r2SCAN run on an O vacancy near the interface of orthorhombic HfO2(100) on amorphous Al2O3, 0.1 Å into the orthorhombic HfO2 from interface 2, at a site bonded to 1 Al + 2 Hf (remark: one site in one model; the same calculation in HSE06 missed its lab check) finished: CTL (+2/0) relative to the o-HfO2 VBM = 3.46 eV
r2SCAN+rVV10 run on single Sc atom on freestanding 1T-TiS2 monolayer with one S vacancy in the top S layer, where it lands from above, in a periodic sheet of 47 atoms finished: work function of the atom-bearing side = 5.09 eV
transition-state theory on RPBE with r2SCAN+rVV10's prefactor run on isolated Mo adatom on 2 ML of pseudomorphic Ru on Pt(111) (remark: not checked against measurements; the added element's arrangement is assumed) finished: single-path hopping rate in the most favourable direction at 25 °C = 510 s⁻¹, single-path hopping rate in the most favourable direction at 100 °C = 48000 s⁻¹, single-path hopping rate in the most favourable direction at 250 °C = 8.8e+06 s⁻¹, single-path hopping rate in the most favourable direction at 400 °C = 1.6e+08 s⁻¹
transition-state theory with Eckart tunneling on r2SCAN-D4//ωB97X-D3(BJ) run on gas-phase reaction MoOCl3 + (CH3)2NNH2 → MoO(CH3N(CH3)NH)Cl2 + HCl (remark: the same calculation in ωB97M-V missed its lab check on rates; overstated, as the saddle lies below the reactants) finished: log10(k_∞/cm³ molecule⁻¹ s⁻¹) at 100 °C = -12.4, log10(k_∞/cm³ molecule⁻¹ s⁻¹) at 200 °C = -13.2, log10(k_∞/cm³ molecule⁻¹ s⁻¹) at 300 °C = -13.6, log10(k_∞/cm³ molecule⁻¹ s⁻¹) at 400 °C = -14.0
HSE06 ΔSCF on r2SCAN+rVV10 geometries run on a-SiO2 (4.1 Si-CH3/nm²), N atom (in NH; bonded to H, and to C and Si of the surface) of reacted atomic N (turned into CH3N (with CH3 from the slab, on Si)), coverage 0.69 per nm² (remark: its lab check passed, but had no case like this; one small patch, and a learned potential made the glass; other products may be lower) finished: E_B(N 1s) (adsorbate-free surface E_vac = 0, calibrated to one experimental line) = 404.20 eV
harmonic transition-state theory on rev-vdW-DF2 run on CHCH(CH)O(a) → CHCHO(a) + CH(a) on the rhodium (100) surface (remark: this method missed its lab check on barriers) finished: base-10 logarithm of the forward reaction rate constant in s⁻¹ at 200 °C = 9.0, base-10 logarithm of the forward reaction rate constant in s⁻¹ at 300 °C = 9.8, base-10 logarithm of the forward reaction rate constant in s⁻¹ at 400 °C = 10.4, base-10 logarithm of the per-site reverse rate constant in s⁻¹ at 300 °C and unit coverages = -5.0
r2SCAN+rVV10 run on amorphous HfOF2 model, reaction Hf* + F* + HNMe2(g) → Hf(NMe2)* + HF(g) at a top Hf atom (originally bonded to 6 F), 1.39 nm² cell (remark: not checked against measurements; one site of one small amorphous model) finished: energy change on ligand uptake = 0.76 eV
rev-vdW-DF2 run on TiCl3 adsorbed on Al-terminated Al3Ti(110) precovered with 10.7 C per nm², 1.4 nm² cell (remark: the surface itself rearranges; a ligand has nearly left the adsorbed molecule; the layer has a lower arrangement that the search missed; may include a further rebuilding of the surface) finished: work function change upon adsorption, ΔΦ = 0.68 eV, upper end of the adsorbate's harmonic vibrational spectrum = 361 cm^-1